DFT results

Crystal	System	Method	Remark	⁷¹Ga quadrupole coupling C_Q (eQV_zz/h) [MHz]	Quadrupolar asymmetry
amorphous phase of InGaZnO₄ (270 K/ps quench)	Ga atom (bonded to 5 O; 3.85 Å from the defect) at an O vacancy (charge +2; the missing O was bonded to 2 In and 2 Zn; nearest metals In at 2.2 Å, In at 2.4 Å, Zn at 2.7 Å, Zn at 2.9 Å and Zn at 3.1 Å)	DFT-r2SCAN	such values missed their lab check; a learned potential made the glass	14.6	0.65
Ga₂O₃ in the amorphous state	Ga atom (bonded to 5 O; 3.51 Å from the defect) at an O vacancy (charge +2; the missing O was bonded to 3 Ga; nearest metals Ga at 2.4 Å, Ga at 2.5 Å, Ga at 2.6 Å, Ga at 3.5 Å and Ga at 3.5 Å)	DFT-r2SCAN	such values missed their lab check; a learned potential made the glass; includes a lasting rearrangement of the glass	15.7	0.42